At the SOGGA level, Y2ZrSb3 (I4/mmm, No. 139) shows a DOS within ~0.2 eV of E_F of 0.382 states/eV per atom.

According to r2SCAN meta-GGA, the (10-10) surface of CoPt5 (P-62m) (8.2 Å film) (remark: doubtful) has a DOS within ~0.2 eV of E_F of 0.873 states/eV per atom and a degree of spin polarisation around E_F of -44.60 %.

According to MS1, the (101) surface plane of RuRh2Ga3 (P4/mmm, No. 123) (8.5 Å film) has a DOS within ~0.2 eV of E_F of 0.463 states/eV per atom.

According to HSE06 hybrid DFT, a (110)-oriented slab of Ta3W (about 9 Å thick, with Mo for the outermost W) has a DOS within ~0.2 eV of E_F of 0.733 states/eV per atom.

According to r²SCAN+SOC, Sc4InBiN2 (P-6m2, No. 187) has a DOS within ~0.2 eV of E_F of 0.481 states/eV per atom.

According to rev-vdW-DF2, Mg3PtAu2 (P4/mmm) has a DOS within ~0.2 eV of E_F of 0.320 states/eV per atom.

At the DFT (PBEsol) level, the (110) surface of Ca4Mg (P-421c) (14.9 Å film) shows a DOS within ~0.2 eV of E_F of 1.277 states/eV per atom.

At the HSE06 hybrid DFT level, the (001) surface plane of Al4Si (I4/m, No. 87) (14.1 Å film) shows a DOS within ~0.2 eV of E_F of 0.337 states/eV per atom.

According to HSE12s, the (110) surface of MoRuAl (I4mm) (10.4 Å film) has a DOS within ~0.2 eV of E_F of 0.447 states/eV per atom.

According to HSE06 hybrid DFT, the (10-10) surface of Pd2Cu7 (P-31m) (7.8 Å film) has a DOS within ~0.2 eV of E_F of 0.245 states/eV per atom.

According to r²SCAN+rVV10, the (110) surface plane of In3Se2S2 (C2/m, No. 12) (11.1 Å film) has a DOS within ~0.2 eV of E_F of 0.242 states/eV per atom.

At the DFT-LDA level, the (100) surface plane of RhNiP (P4/nmm, No. 129) (8.7 Å film) shows a DOS within ~0.2 eV of E_F of 0.456 states/eV per atom.